First-principles data

DFT (r2SCAN) predicts that C on O's site next to Mg on Hf's site in monoclinic HfO2 (space group P21/c) (in its lowest form at each charge) (remark: the supercell may bias an open shell's anisotropy; not checked against measurements) has a slope of the defect formation energy versus biaxial strain in the (001) plane (tensile positive) for charge state 0 of -22 meV/% and a ∂E_form/∂ε for [100] uniaxial loading with free lateral relaxation, tensile strain positive, charge 0 of -76 meV/%.
DFT (r2SCAN) predicts that the V_O–N_O center in corundum (Al2O3) (charge-state-specific ground-state geometry) (remark: the supercell may bias an open shell's anisotropy; not checked against measurements) has a slope of the defect formation energy versus biaxial strain in the (001) plane (tensile positive) for charge state 0 of -59 meV/%, a lowest slope of formation energy vs. tensile strain among defect orientations, uniaxial stress along [100], charge 0 of -40 meV/% and a strain derivative of the defect formation energy for uniaxial stress along [100] (tensile strain positive), charge state 0, maximum over defect orientations of 6 meV/%.
DD-r2SCAN predicts that Fe_Ga in monoclinic Ga2O3 (charge-state-specific ground-state geometry) (remark: the supercell may bias an open shell's anisotropy; not checked against measurements) has a strain derivative of the defect formation energy, dE_f/dε, for biaxial tension in the (001) plane, q = -1, EF at the VBM of -109 meV/% and a dE_f/dε (uniaxial stress ∥ [100], tensile ε > 0, q = -1, EF = E_VBM) of -15 meV/%.
DD-r2SCAN gives Cu_Si in alpha-quartz SiO2 (charge-state-specific ground-state geometry) (remark: the supercell may bias an open shell's anisotropy; not checked against measurements) a strain derivative of the defect formation energy, dE_f/dε, for biaxial tension in the (001) plane, q = -1, EF at the VBM of -50 meV/%, a dE_f/dε for uniaxial stress ∥ [100] (ε > 0 in tension, q = -1, EF = E_VBM, min. over orientations) of -31 meV/% and a formation energy change per unit tensile strain under [100] uniaxial stress, highest value over orientations, q = -1, EF at the valence band maximum of -2 meV/%.
hybrid DFT (HSE06) gives Zr_Si in beta-Si3N4 (charge-state-specific ground-state geometry) (remark: the supercell may bias an open shell's anisotropy; not checked against measurements) a strain derivative of the defect formation energy, dE_f/dε, for biaxial tension in the (001) plane, q = -1, EF at the VBM of -277 meV/%, a dE_f/dε for uniaxial stress ∥ [100] (ε > 0 in tension, q = -1, EF = E_VBM, min. over orientations) of -165 meV/% and a formation energy change per unit tensile strain under [100] uniaxial stress, highest value over orientations, q = -1, EF at the valence band maximum of -30 meV/%.
hybrid DFT (HSE06) predicts that the O_i–Si_Ga center in InGaZnO4 (space group P2/m, #10) (cation-ordered cell, minimum-energy defect configuration for every charge state) (remark: the pair may not be bound; the supercell may bias an open shell's anisotropy; not checked against measurements) has a strain derivative of the defect formation energy, dE_f/dε, for biaxial tension in the (001) plane, q = +2, EF at the VBM of 176 meV/% and a dE_f/dε (uniaxial stress ∥ [100], tensile ε > 0, q = +2, EF = E_VBM) of 16 meV/%.
hybrid DFT (HSE06) gives the N_O–F_O center in bixbyite In2O3 (charge-state-specific ground-state geometry) (remark: the supercell may bias an open shell's anisotropy; not checked against measurements) a minimum dE_f/dε over defect orientations for biaxial tensile strain in the (001) plane, q = +1, EF at the VBM of -72 meV/%, a largest (most positive) strain derivative of the formation energy among defect orientations, (001) biaxial tension, charge state +1, Fermi level at the valence band maximum of -31 meV/%, a dE_f/dε for uniaxial stress ∥ [110] (ε > 0 in tension, q = +1, EF = E_VBM, min. over orientations) of -53 meV/% and a formation energy change per unit tensile strain under [110] uniaxial stress, highest value over orientations, q = +1, EF at the valence band maximum of 4 meV/%.
DD-r2SCAN predicts that C_O in MgO (charge-state-specific ground-state geometry) (remark: the supercell may bias an open shell's anisotropy; not checked against measurements) has a slope of the defect formation energy versus biaxial strain in the (001) plane (tensile positive) for charge state 0 of -108 meV/%, a lowest slope of formation energy vs. tensile strain among defect orientations, uniaxial stress along [110], charge 0 of -77 meV/% and a strain derivative of the defect formation energy for uniaxial stress along [110] (tensile strain positive), charge state 0, maximum over defect orientations of -24 meV/%.